Simulation summary

| Compound | Symmetry | Functional | Elastic shear modulus [GPa] | Elastic modulus [GPa] |
|---|---|---|---|---|
| double perovskite CuSr$_{2}$TeO$_{6}$ | - | r2SCAN+U+rVV10 | 57 | 152 |
| Y24Al7WO48 | P1 | DFT (r2SCAN) | 69 | 179 |
| Ni$_{5}$Si$_{2}$ | Cccm | DFT (PBEsol) | 57 | 157 |
| TaSr$_{3}$NaO$_{6}$ | R$\bar{3}$c | DFT (r2SCAN) | 58 | 146 |